Computed values

underdense amorphous InGaZnO₄ of density 5.53 g/cm³, Ga atom (bonded to 5 O; 3.38 Å from the defect) at interstitial H (charge -1; as H on metal; nearest metals Zn at 1.8 Å, In at 1.9 Å, Ga at 2.6 Å, Zn at 2.7 Å and Ga at 3.4 Å) by HSE06 on r2SCAN geometries (remark: such values missed their lab check; a learned potential made the glass; usually not the lowest form at this charge) -> quadrupole coupling C_Q of ⁷¹Ga -21.2 MHz